First-principles data

| Crystal | Space group | System | Functional | Atomic volume [Å³ per atom] |
|---|---|---|---|---|
| Pb2HfTiO6 | P4/mmm | at 6 GPa | r2SCAN | 12.8 |
| Ge9SnSi2 | Cm | +1.5% axial strain in the [010] direction | r2SCAN | 23.4 |